1. polar orthorhombic (Pca21) HfO2 with Sc on 12.5% of the cation sites and F on 6.25% of the anion sites, stress-free, one quasi-random Hf28Sc4O60F4 cell, uniform polarization reversal with the polar and spacer layers swapping roles: PBEsol (remark: the same calculation in r2SCAN+rVV10 missed its lab check; another path to the same state is lower; real films switch at far lower fields) E_c,int from the path's maximum slope, forward direction 17.9 MV/cm, backward intrinsic coercive field (maximum-slope estimate from the switching path) 10.3 MV/cm
2. Ce-alloyed polar Pca2₁ Hf0.5Zr0.5O2 with Ce on 3.12% of cation sites, unstressed, a single quasi-random Zr16Hf15CeO64 supercell, uniform P reversal in which polar and spacer layers trade places: r2SCAN+rVV10 (remark: this method missed its lab check; another path to the same state is lower; real films switch at far lower fields) E_c,int from the path's maximum slope, forward direction 16.3 MV/cm, backward intrinsic coercive field (maximum-slope estimate from the switching path) 16.5 MV/cm
3. w-GaN:B with B at 16.7% of cation sites, (0001) film, -3% biaxial strain, Ga40B8N48 SQS cell, homogeneous polarization switching via the h-BN-like structure: r2SCAN (remark: the same calculation in r2SCAN+rVV10 missed its lab check; real films switch at far lower fields) E_c,int from the path's maximum slope, forward direction 44.7 MV/cm, backward intrinsic coercive field (maximum-slope estimate from the switching path) 42.7 MV/cm
4. Y-doped polar orthorhombic (Pca2_1) Hf0.5Zr0.5O2 with Y on 6.25% of cation sites, compensating vacancies on 1.56% and uncompensated vacancies on 1.56% of the O sites, stress-free, single Hf15Zr15Y2O62 special quasirandom structure, collective polarization reversal through the nonpolar tetragonal intermediate: PBEsol (remark: the same calculation in r2SCAN+rVV10 missed its lab check; real films switch at far lower fields) E_c,int from the path's maximum slope, forward direction 9.4 MV/cm, backward intrinsic coercive field (maximum-slope estimate from the switching path) 7.2 MV/cm
5. cation-codoped polar orthorhombic HfO2 containing Al (6.25% of cation sites) and Ta (6.25% of cation sites), unstressed, a single quasi-random Hf28Al2Ta2O64 supercell, uniform P reversal in which polar and spacer layers trade places: r2SCAN+rVV10 (remark: this method missed its lab check; real films switch at far lower fields) E_c,int from the path's maximum slope, forward direction 11.7 MV/cm, backward intrinsic coercive field (maximum-slope estimate from the switching path) 11.4 MV/cm
6. polar orthorhombic (Pca21) HfO2 with Y on 12.5% of the cation sites and compensating vacancies on 3.12% of the O sites, stress-free, one quasi-random Hf28Y4O62 cell, uniform polarization reversal with oxygen crossing the cation planes, through Pbcm: r2SCAN+rVV10 (remark: this method missed its lab check; real films switch at far lower fields) E_c,int from the path's maximum slope, forward direction 22.7 MV/cm, backward intrinsic coercive field (maximum-slope estimate from the switching path) 29.8 MV/cm
7. La,Gd-codoped polar orthorhombic (Pca2_1) HfO2 with La on 3.12% and Gd on 3.12% of the cation sites and compensating vacancies on 1.56% of the O sites, zero external stress, single Hf30LaGdO63 SQS cell, concerted ferroelectric switching by O migration across the cation layers via Pbcm: r2SCAN (remark: the same calculation in r2SCAN+rVV10 missed its lab check; real films switch at far lower fields) E_c,int from the path's maximum slope, forward direction 18.6 MV/cm, backward intrinsic coercive field (maximum-slope estimate from the switching path) 18.6 MV/cm
8. yttrium-doped ZrO2 in the polar Pca2_1 phase, Y on 6.25% of cation sites with compensating V_O on 1.56% of O sites, (111) film, +2% biaxial strain, Zr30Y2O63 SQS cell, homogeneous polarization switching via the tetragonal phase: r2SCAN+rVV10 (remark: this method missed its lab check; the tetragonal structure is distorted; real films switch at far lower fields) E_c,int from the path's maximum slope, forward direction 6.5 MV/cm, backward intrinsic coercive field (maximum-slope estimate from the switching path) 4.0 MV/cm
9. wurtzite AlN doped with 25% B on the cation sites, with the dopants aligned in continuous columns along the c axis, unstressed, Al36B12N48 simulation cell, collective (uniform) polarization switching through a layered hexagonal intermediate structure: r2SCAN (remark: the same calculation in r2SCAN+rVV10 missed its lab check; real films switch at far lower fields) E_c,int from the path's maximum slope, forward direction 41.0 MV/cm, backward intrinsic coercive field (maximum-slope estimate from the switching path) 41.0 MV/cm
10. scandium-doped ZrO2 in the polar Pca2_1 phase, Sc on 6.25% of cation sites with compensating V_O on 1.56% of O sites, (001) epitaxial film, biaxial strain of -2%, alloy modelled by one Zr30Sc2O63 SQS, spatially uniform switching by oxygen transit through the metal planes, via Pbcm: PBEsol (remark: the same calculation in r2SCAN+rVV10 missed its lab check; real films switch at far lower fields) E_c,int from the path's maximum slope, forward direction 16.8 MV/cm, backward intrinsic coercive field (maximum-slope estimate from the switching path) 18.1 MV/cm
11. Si-alloyed polar Pca2₁ ZrO2 with Si on 3.12% of cation sites, stress-free, single Zr31SiO64 special quasirandom structure, collective polarization reversal through the nonpolar tetragonal intermediate: r2SCAN+rVV10 (remark: this method missed its lab check; the path passes a structure below both polar states; real films switch at far lower fields) E_c,int from the path's maximum slope, forward direction 7.4 MV/cm, backward intrinsic coercive field (maximum-slope estimate from the switching path) 7.4 MV/cm
12. polar orthorhombic (Pca21) ZrO2 with Ti on 6.25% of the cation sites, (001) film at +1% biaxial strain, one quasi-random Zr30Ti2O64 cell, uniform polarization reversal with the polar and spacer layers swapping roles: PBEsol (remark: the same calculation in r2SCAN+rVV10 missed its lab check; real films switch at far lower fields) E_c,int from the path's maximum slope, forward direction 25.3 MV/cm, backward intrinsic coercive field (maximum-slope estimate from the switching path) 21.3 MV/cm